{"formula": "PbSnSTe", "sg": "R3m", "case": "As substituting for Te, 1 in 7", "xc": "DFT (r2SCAN)", "calculated largest eigenvalue gap in the neighborhood of the Fermi level [eV]": 0.418, "calculated energy separation between the highest filled and lowest empty states [eV]": 0.000}
{"formula": "Sb₂TeSe₂", "case": "2D form", "xc": "DFT (PBEsol)", "calculated band-gap energy [eV]": 0.7}
{"formula": "WVS₄", "sg": "P-6m2", "case": "Sb incorporated on the S sublattice (next to 3 W), 1 in 16", "xc": "PBE+D3(BJ)", "unit-cell edge length a [Å]": 3.155, "c-axis lattice parameter [Å]": 11.85, "average nearest-neighbor distance at the 3-coordinate dopant site [Å]": 2.803, "change in average atomic volume [%]": 0.585}
{"formula": "güggenite (MgCu₂O₃)", "case": "(100) surface plane, 6.1 Å film", "xc": "MACE-MPA-0 (machine-learned potential)", "surface energy per unit area [J/m²]": 0.9}
{"formula": "ordered AlP₀.₇₅As₀.₂₅", "sg": "Cm", "case": "(010) surface plane, 7.9 Å film", "xc": "HSE06@PBE", "calculated smallest valence-to-conduction band gap at the same k-point [eV]": 2.333}
{"formula": "Te₂GeO₆", "sg": "P2₁/c", "case": "(010) surface plane, 13.8 Å film", "xc": "PW91", "E_vac − E_VBM [eV]": 6.8}
{"formula": "NbSe₂Br₂", "case": "Ti incorporated on the Nb sublattice in a sheet, 1 in 6", "xc": "DFT (PBEsol)", "electron affinity [eV]": 4.7}
{"formula": "Fe₃Ga", "case": "(110) slab, about 8 Å thick", "xc": "revPBE", "density of electronic states g(E) within roughly 0.2 eV on either side of the Fermi level [states/eV per atom]": 0.913, "electron spin polarization in an energy window around EF [%]": -39.80, "largest local magnetic moment (spin contribution) [Bohr magnetons]": 2.546}
{"formula": "ordered Mg₀.₅Hg₀.₅S", "sg": "R3m", "xc": "DFT (PBEsol)", "unit-cell edge length a [Å]": 4.097, "c-axis lattice parameter [Å]": 19.77}
{"formula": "chalcopyrite cadmium tin arsenide", "case": "(110) surface plane, 8.6 Å film", "xc": "PBE+D3", "calculated smallest valence-to-conduction band gap at the same k-point [eV]": 0.831, "observed": "bulk CdSnAs2 (chalcopyrite, I-42d): band gap = 0.26 eV"}
{"formula": "ordered ZnSe₀.₂Te₀.₈", "sg": "R3m", "case": "(11-20) surface plane, 4.2 Å film", "xc": "DFT (PBEsol)", "electron affinity [eV]": 3.0}
{"formula": "theta-alumina", "case": "neutral missing O atom (site 2 of 3), 30-atom cell, O-rich", "xc": "DFT (r2SCAN)", "remark": "doubtful: it includes the strain energy of another functional's geometry", "defect formation enthalpy ΔHf [eV]": 7.3}